r²SCAN+rVV10 gives a proton bound to oxygen at the 180-degree domain wall on (100) in polar orthorhombic (Pca21) Hf0.5Zr0.5O2 (with the tetragonal pattern kept and the polar layers in register, cations ordered in planes that alternate along c, charge +1, defect at (0.25, 0.25, 0.25) of the non-polar parent's cell, 4-fold O site, one defect per 51 Å² of wall, wall moving with oxygen staying in its cation tetrahedron) (remark: not checked against measurements; depends on the cell's width) an activation energy for motion of an equal area of pristine domain wall of 0.281 eV.